[hybrid DFT (HSE06)] K2TaNbO6 in Imm2: calculated direct band gap = 3.507 eV
[DFT (r2SCAN)] Hf5IrGa2 in I4/mmm: mass per unit volume = 13.66 g/cm^3, average nearest-neighbor distance = 2.860 Å, a = 4.828 Å, c = 12.77 Å, mean bond length between the Hf site and its 14 nearest neighbours = 3.082 Å